Calculated properties

Within PBEsol, Fe2Co3Pt3 (Fmmm) is found to have a mass density of 14.38 g/cm³, an average distance from each atom to its closest neighbor of 2.603 angstrom, a length of lattice vector a of 7.291 angstrom, a lattice constant b of 7.435 angstrom, a unit cell dimension c of 7.448 angstrom and a mean Pt-site bond distance (CN = 12) of 2.613 angstrom.
Within PBE, CsPbSnI5 (Fmmm) is found to have a mass density of 5.100 g/cm³, an average distance from each atom to its closest neighbor of 3.221 angstrom, a length of lattice vector a of 12.94 angstrom, a lattice constant b of 12.95 angstrom, a unit cell dimension c of 16.98 angstrom and an avg. 1NN shell distance (I site) of 3.216 angstrom.
Within PBEsol, IrPt2NiAl4 (Pmm2) is found to have a mass density of 11.51 g/cm³, an average distance from each atom to its closest neighbor of 2.549 angstrom, a length of lattice vector a of 2.934 angstrom, a lattice constant b of 4.288 angstrom, a unit cell dimension c of 8.591 angstrom and a mean Pt-site bond distance (CN = 8) of 2.632 angstrom.
Mg4S2TeSe (P-4m2) was studied in PBEsol, where its mass density equals 2.956 g/cm³, its average distance from each atom to its closest neighbor equals 2.522 angstrom, its length of lattice vector a equals 4.204 angstrom, its unit cell dimension c equals 23.39 angstrom and its mean Mg-site bond distance (CN = 4) equals 2.564 angstrom.
Within PBEsol, CdS (P63mc) is found to have a mass density of 4.856 g/cm³, an average distance from each atom to its closest neighbor of 2.522 angstrom, a length of lattice vector a of 4.120 angstrom, a unit cell dimension c of 26.89 angstrom and a mean Cd-site bond distance (CN = 4) of 2.522 angstrom. In experiments on CdS (greenockite, hexagonal, P63mc), the density is 4.82 g/cm³.
cubic SrRuO3 was studied in LDA, where its mass density equals 6.766 g/cm³, its average distance from each atom to its closest neighbor equals 2.097 angstrom, its length of lattice vector a equals 3.873 angstrom and its d_min(Ru–any atom) equals 1.936 angstrom. In experiments on SrRuO3 (orthorhombic perovskite, Pnma), the density is 6518 kg/m³.
Within rev-vdW-DF2, BiMnO2S (Fmm2) is found to have a mass density of 7.549 g/cm³, an average distance from each atom to its closest neighbor of 2.156 angstrom, a length of lattice vector a of 8.259 angstrom, a lattice constant b of 9.336 angstrom, a unit cell dimension c of 7.486 angstrom and a mean Mn-site bond distance (CN = 5) of 2.049 angstrom.
cubic LaAlO3 (-2% [001] uniaxial strain) was studied in PBEsol, where its mass density equals 6.705 g/cm³, its average distance from each atom to its closest neighbor equals 2.025 angstrom, its minimum first-shell distance around La equals 2.645 angstrom, its longest center-to-vertex distance in the La coordination polyhedron equals 2.678 angstrom and its strain averaged over the two transverse directions equals 0.551 %. Experiment gives unstrained LaAlO3 (pseudocubic perovskite, R-3c) a density of 6.51 g/cm³ (single crystal, 298 K).
GeSn2N4 (Pm) was studied in PBEsol, where its mass density equals 5.865 g/cm³, its average distance from each atom to its closest neighbor equals 1.937 angstrom, its length of lattice vector a equals 8.294 angstrom, its lattice constant b equals 3.309 angstrom, its unit cell dimension c equals 8.567 angstrom and its angle between the a and c axes of the conventional cell equals 118.2 degrees.
Li2GaAlGe2 (F-43m) was studied in PBE, where its mass density equals 3.855 g/cm³, its average distance from each atom to its closest neighbor equals 2.608 angstrom and its length of lattice vector a equals 12.08 angstrom.
WMo (R-3m) was studied in LDA, where its mass density equals 14.93 g/cm³, its average distance from each atom to its closest neighbor equals 2.676 angstrom, its length of lattice vector a equals 2.951 angstrom, its unit cell dimension c equals 12.38 angstrom and its d_min(W–any atom) equals 2.676 angstrom.
Within PBE, Na2CoMnO4 (P-3m1) is found to have a mass density of 4.498 g/cm³, an average distance from each atom to its closest neighbor of 2.096 angstrom, a length of lattice vector a of 2.992 angstrom, a unit cell dimension c of 10.66 angstrom and a mean Mn-site bond distance (CN = 6) of 2.037 angstrom.
In2AlAsSb2 (P3m1) was studied in PBEsol, where its mass density equals 5.213 g/cm³, its average distance from each atom to its closest neighbor equals 2.680 angstrom, its length of lattice vector a equals 4.411 angstrom, its unit cell dimension c equals 10.87 angstrom and its mean In-site bond distance (CN = 4) equals 2.752 angstrom.
Within PBEsol, Li2SeO4 (Cmcm) is found to have a mass density of 3.427 g/cm³, an average distance from each atom to its closest neighbor of 1.761 angstrom, a length of lattice vector a of 5.716 angstrom, a lattice constant b of 8.552 angstrom and a unit cell dimension c of 6.220 angstrom.
Bi4AsO4I (C2/m) was studied in PBEsol, where its mass density equals 9.374 g/cm³, its average distance from each atom to its closest neighbor equals 2.446 angstrom, its length of lattice vector a equals 12.87 angstrom, its lattice constant b equals 3.897 angstrom, its unit cell dimension c equals 8.097 angstrom and its angle between the a and c axes of the conventional cell equals 106.0 degrees.
Pb2HfTiO6 (P4mm) was studied in PBEsol, where its mass density equals 9.133 g/cm³, its average distance from each atom to its closest neighbor equals 2.044 angstrom, its length of lattice vector a equals 5.640 angstrom, its unit cell dimension c equals 4.211 angstrom and its d_min(Pb–any atom) equals 2.525 angstrom.